Crystal & Space group & Case & Method & Remark & Result \\
\hline
cubic Ni-Al compound NiAl & Pm$\bar{3}$m, #221 & randomly placed Re atoms on Ni sites, Ni-site fraction 24%, overall site fraction 11.8/100 & DFT (PBEsol) & - & RMS atomic displacement from lattice sites 0.09 Å; max. principal strain vs. ideal crystal of equal volume, any cell, ±2 % points 0.4 % \\
cubic Cu & Fm$\bar{3}$m, #225 & randomly placed Zr atoms on Cu sites, c = 12.0/100 per lattice site & DFT (PBEsol) & - & RMS atomic displacement from lattice sites 0.25 Å; max. principal strain vs. ideal crystal of equal volume, any cell, ±2 % points 1.9 % \\
cubic zirconium nitride (ZrN) & Fm$\bar{3}$m, #225 & randomly placed B atoms on N sites, N-site fraction 6%, overall site fraction 2.9/100 & DFT (PBEsol) & - & RMS atomic displacement from lattice sites 0.02 Å; max. principal strain vs. ideal crystal of equal volume, any cell, ±2 % points 0.2 % \\
trigonal tantalum nitride (Ta$_{2}$N) & P$\bar{3}$m1, #164 & randomly placed F atoms on N sites, N-site fraction 9%, overall site fraction 3.0/100 & DFT (PBEsol) & many defects may have changed form on relaxing & RMS atomic displacement from lattice sites 0.18 Å; max. principal strain vs. ideal crystal of equal volume, any cell, ±2 % points 1.0 % \\
cubic Ir & Fm$\bar{3}$m, #225 & randomly placed Rh atoms on Ir sites, c = 25.0/100 per lattice site & DFT (PBEsol) & - & RMS atomic displacement from lattice sites 0.01 Å; max. principal strain vs. ideal crystal of equal volume, any cell, ±2 % points 0.0 % \\
orthorhombic titanium silicide (TiSi$_{2}$) & Fddd, #70 & randomly placed In atoms on Si sites, Si-site fraction 4%, overall site fraction 2.9/100 & DFT (PBEsol) & - & RMS atomic displacement from lattice sites 0.06 Å; max. principal strain vs. ideal crystal of equal volume, any cell, ±2 % points 0.1 % \\
cubic Rh & Fm$\bar{3}$m, #225 & randomly placed F atoms on Rh sites, c = 5.8/100 per lattice site & DFT (PBEsol) & many defects may have changed form on relaxing & RMS atomic displacement from lattice sites 0.17 Å; max. principal strain vs. ideal crystal of equal volume, any cell, ±2 % points 0.2 % \\
tetragonal zirconium silicide (Zr$_{2}$Si) & I4/mcm, #140 & antisite disorder, long-range order parameter S = 0.74, with 1 fully ordered and 0 fully disordered & DFT (PBEsol) & - & RMS atomic displacement from lattice sites 0.30 Å; max. principal strain vs. ideal crystal of equal volume, any cell, ±2 % points 0.7 % \\
tetragonal Cu-Al compound CuAl$_{2}$ & I4/mcm, #140 & randomly placed Re atoms on Cu sites, Cu-site fraction 36%, overall site fraction 11.9/100 & DFT (PBEsol) & not fully relaxed & RMS atomic displacement from lattice sites 0.13 Å; max. principal strain vs. ideal crystal of equal volume, any cell, ±2 % points 1.9 % \\
cubic Nb & Im$\bar{3}$m, #229 & randomly placed interstitial N atoms, c = 6.0/100 per lattice site & DFT (PBEsol) & - & RMS atomic displacement from lattice sites 0.17 Å; max. principal strain vs. ideal crystal of equal volume, any cell, ±2 % points 1.9 %; mean number of niobium neighbours around an interstitial 6 \\
Mo & Im-3m & randomly placed Ru atoms on Mo sites, 12.0 per 100 lattice sites & DFT (PBEsol) & - & RMS atomic displacement from lattice sites 0.06 Å; max. principal strain vs. ideal crystal of equal volume, any cell, ±2 % points 0.2 % \\